compound & space group & case & method & remark & result \\
\hline
Mg2CdZnSe4 & P3m1 & - & HSE06 & - & calculated smallest direct gap 2.270 eV \\
In7P4As3 & R3m & Ga substituting for In (site 1 of 7), 1 in 21 & r2SCAN & - & lattice parameter a 4.221 angstrom; lattice parameter c 72.39 angstrom; average distance from the dopant site to its 4 nearest neighbors 2.449 angstrom; ΔV/V (per-atom volumes) -1.072 % \\
Mg3CdTi4N8 & P1 & - & r2SCAN & - & heat of formation -1.4 eV per atom \\
MgLaIr2Ge2 & P-3m1 & - & PBEsol & without LO-TO splitting & highest phonon wavenumber at q = 0 (without LO–TO splitting) 282 cm^-1 \\
TiMoSe4 & C2/m & - & r2SCAN+D3(BJ) & - & DOS within ~0.4 eV of E_F 0.547 states/eV per atom \\
In7P2Sb5 & Cm & neutral point defect In_Sb (site 4 of 5), 42 atoms per supercell & vdW-DF-cx & - & calculated energy separation between the highest filled and lowest empty states 0.000 eV \\
SrAlNbO5 & C2/c & - & r2SCAN & - & average volume per atom 13 A^3/atom \\
ZrNi3Ge2 & P6_3/mmc & - & MS-PBEl & - & DOS within ~0.4 eV of E_F 0.612 states/eV per atom \\
MgSc2Pd3 & P4/mmm & neutral point defect V_Pd (next to 4 Mg, 6 Pd and 4 Sc), 24 atoms per supercell & optB86b-vdW & - & DOS within ~0.4 eV of E_F 0.578 states/eV per atom \\
Ba2PtNi & R3m & neutral point defect H_i, 28-atom cell, chemical potentials of the pure elements & r2SCAN & - & formation enthalpy -0.5 eV \\
CoNi4 & R-3m & neutral Ni vacancy (next to 3 Co and 9 Ni), 35-atom cell & PBEsol & - & avg. 1NN radial relaxation around the defect (+ outward, − inward) -0.026 angstrom; largest displacement magnitude among host-lattice atoms 0.029 angstrom \\
ScInAl2N4 & Pmm2 & point defect Cd_Al (site 1 of 2), substitution level 1/8 & mBJ & - & net spin magnetisation per cell 0.926 μ_B; largest single-site spin moment (m_max) 0.163 μ_B \\
Cd5ZnSe4Te2 & Cm & neutral Te vacancy (next to 2 Cd and 2 Zn), 36-atom cell, from the pure elements & PBEsol & - & formation enthalpy 2.5 eV \\
Mo3VS6Se2 & Cm & neutral V interstitial, 24-atom cell & PBEsol+DMFT & - & largest long-lived d-shell local moment in the paramagnetic state 2.664 μ_B; largest instantaneous d-shell magnetic moment 2.906 μ_B \\
hexagonal perovskite Ba3CaRu2O9 & - & point defect Mo_Ru, substitution level 1/4 & r2SCAN & not the ground state & net spin magnetisation per cell 6 μ_B; largest single-site spin moment (m_max) 1.274 μ_B \\
Sc4TeSe & Cmcm & - & vdW-DF-cx & doubtful: it includes the strain energy of another functional's geometry & heat of formation -0.9 eV per atom \\